Q: What does r2SCAN+rVV10 give for Tl5CrSe4 (thallium chromium selenide) [C2/m]?
A: The shortest Cr–Se distance is 2.59 Å and the shortest Tl–Se distance is 2.92 Å.

Task: estimate the r²SCAN result for the Sr-Au-Ga compound Sr3Au9Ga2 [Immm].
Answer: DOS at EF with SOC 0.35 per eV per atom

Q: What does r2SCAN+rVV10 give for K2CuBr2Cl [Cmcm]?
A: The electron m* (∥ a) is 0.34 m_e, the effective mass of electrons along the crystallographic b axis is 0.51 m_e and the me* along c is 0.57 m_e.

Q: What does HSE give for ScHTe [P-6m2]?
A: The calculated lowest direct bandgap is 1.19 eV, the calculated band gap including spin-orbit coupling is 1.09 eV and the calculated minimum direct band gap with spin-orbit coupling is 1.11 eV.

Q: What does r²SCAN give for Gd-155 Mossbauer data on GdY3P4O16 [Cm]?
A: The isomer shift δ at the Gd site referred to a source embedded in SmPd3 is 0.58 mm/s, the e²qQ for Gd is -2.39 mm/s, the principal component of the electric field gradient at the gadolinium site is -5.43 ×10²¹ V/m² and the (Vxx − Vyy)/Vzz at the Gd site is 0.29.

Task: estimate the r²SCAN result for CaCr4S8 (calcium chromium sulfide) [R-3m].
Answer: N_3d(EF) of Ca in states/(eV·Ca atom) 0.024, N_3d(EF) of Cr in states/(eV·Cr atom) 0.60 and N_3p(EF) of S in states/(eV·S atom) 0.42

Task: estimate the r2SCAN+rVV10 result for Cs2PuO2Br4 [C2/m].
Answer: electron DOS mass mde 8.1 m_e, NC (300 K) 5.8e+20 per cm³, spacing of the two lowest conduction bands in the spin channel of the CBM 0.18 eV, separation between Ec↑ and Ec↓ 0.35 eV, effective mass of holes 1.9 m_e and density of states effective mass of holes 1.4 m_e

Task: estimate the r²SCAN result for the Ti-V-In compound Ti2V2In [I4/mmm].
Answer: plasma frequency ωp 2.44 eV, root-mean-square Fermi velocity 2.01 ×10⁵ m/s, bulk resistivity × electron mean free path 18.8 ×10⁻¹⁶ Ω m², minimum plasma energy ħω_p 0.53 eV, largest intraband plasma frequency 2.96 eV and ρλ along the most favorable axis 12.7 ×10⁻¹⁶ Ω m²

Q: What does r2SCAN+U give for CsRb2PuI8 [P2/m]?
A: The shortest Pu–I distance is 3.02 Å, the distance between nearest iodine atoms is 3.23 Å, the shortest Rb–I distance is 3.68 Å and the shortest Cs–I distance is 4.04 Å.

Task: estimate the r²SCAN result for the Tm-Cu-Al compound TmCuAl [P-62m].
Answer: interband contribution to ε2 at 0.5 eV 47, interband contribution to ε2 at 0.75 eV 37, interband contribution to ε2 at 1 eV 30, interband contribution to ε2 at 1.25 eV 24, interband contribution to ε2 at 1.5 eV 24 and interband contribution to ε2 at 2 eV 17

Q: What does r²SCAN give for the La-Rh-Zn compound La3Rh4Zn7 [C2/m]?
A: The reflectance (λ = 450 nm) is 55 %, the reflectance (λ = 550 nm) is 56 %, the reflectance (λ = 633 nm) is 56 % and the reflectance (λ = 650 nm) is 57 %.

Task: estimate the r²SCAN result for Ra4PbO5 (radium lead oxide) [I4].
Answer: in-plane (ab) hole effective mass 9.8 m_e and hole effective mass along the c axis 1.2 m_e